Simulation summary

scattering in proportion to the density of states in r2SCAN with spin-orbit coupling gives CsPbBi intermetallic in Imm2 an undoped Seebeck coefficient at 600 K (scattering rate proportional to the DOS) of -207 uV/K, a thermopower at 600 K for electron doping of 10²⁰ cm⁻³ in the DOS scattering model of -161 uV/K and a Seebeck coefficient at 600 K and a hole concentration of 10²⁰ cm⁻³ (scattering rate proportional to the DOS) of 201 uV/K.

scattering in proportion to the density of states in r2SCAN with spin-orbit coupling predicts that mercury(I) oxide in P21/m (temperature: 600) has an undoped Seebeck coefficient at 600 K (scattering rate proportional to the DOS) of -109 uV/K.

Boltzmann transport with scattering in proportion to the density of states (r2SCAN's bands fitted to HSE06's, with spin-orbit coupling) gives Li4CaBi2 intermetallic in R-3m an undoped Seebeck coefficient at 600 K (scattering rate proportional to the DOS) of 261 uV/K, a thermopower at 600 K for electron doping of 10²⁰ cm⁻³ in the DOS scattering model of -152 uV/K and a Seebeck coefficient at 600 K and a hole concentration of 10²⁰ cm⁻³ (scattering rate proportional to the DOS) of 53 uV/K.

scattering in proportion to the density of states in r2SCAN with spin-orbit coupling gives Li2ZrP2 (lithium zirconium phosphide) in P-3m1 (temperature: 600) an undoped Seebeck coefficient at 600 K (scattering rate proportional to the DOS) of 47 uV/K.

scattering in proportion to the density of states in r2SCAN with spin-orbit coupling gives Cu2MgHfSe4 (copper magnesium hafnium selenide) in Pm (temperature: 600) an undoped Seebeck coefficient at 600 K (scattering rate proportional to the DOS) of 98 uV/K.

scattering in proportion to the density of states in r2SCAN with spin-orbit coupling gives BaBe2P2 (barium beryllium phosphide) in I4/mmm (temperature: 600) an undoped Seebeck coefficient at 600 K (scattering rate proportional to the DOS) of -65 uV/K.

scattering in proportion to the density of states in r2SCAN with spin-orbit coupling predicts that InGeTe in R-3m (temperature: 600) has an undoped Seebeck coefficient at 600 K (scattering rate proportional to the DOS) of -90 uV/K.

Boltzmann transport with scattering in proportion to the density of states (r2SCAN's bands fitted to HSE06's, with spin-orbit coupling) predicts that lead telluride in R-3m (temperature: 600, bands: hse06) has an undoped Seebeck coefficient at 600 K (scattering rate proportional to the DOS) of -4 uV/K.

Boltzmann transport with scattering in proportion to the density of states (r2SCAN's bands fitted to HSE06's, with spin-orbit coupling) gives SrCuSb in P63/mmc (temperature: 600, bands: hse06) an undoped Seebeck coefficient at 600 K (scattering rate proportional to the DOS) of 174 uV/K.

scattering in proportion to the density of states in r2SCAN with spin-orbit coupling predicts that Na2AuBi intermetallic in Cmcm (temperature: 600) has an undoped Seebeck coefficient at 600 K (scattering rate proportional to the DOS) of -134 uV/K.

scattering in proportion to the density of states in r2SCAN with spin-orbit coupling gives mercury peroxide in C2/m an undoped Seebeck coefficient at 600 K (scattering rate proportional to the DOS) of -78 uV/K, a thermopower at 600 K for electron doping of 10²⁰ cm⁻³ in the DOS scattering model of -149 uV/K and a Seebeck coefficient at 600 K and a hole concentration of 10²⁰ cm⁻³ (scattering rate proportional to the DOS) of 120 uV/K.